Simulation summary

YBi(AsO4)2 in I-4m2, (110) surface, ending in 2 O over YAs, from the bulk band edges by r2SCAN meta-GGA => electron affinity χ 3.51 eV
AgInGeTe4 in I-4, Al on Ge's site, in the growth that favours it most by r2SCAN+rVV10 with HSE06 band edges => formation energy (E_F = E_g/2) 0.05 eV
Sc5As4Te in Immm, No. 71, interchange of one As atom and one Te atom, charge: 0 by r2SCAN meta-GGA => antisite pair formation energy (nearby sites) -0.29 eV
kesterite Cu2ZnGeS4 in I-4, Sb on Ge's site by r2SCAN with HSE06 band edges => (+/0) thermodynamic transition level above the valence band edge 0.85 eV, (+/0) thermodynamic transition level below the conduction band edge 1.05 eV, (0/-) thermodynamic transition level above the valence band edge 1.38 eV, (0/-) thermodynamic transition level below the conduction band edge 0.53 eV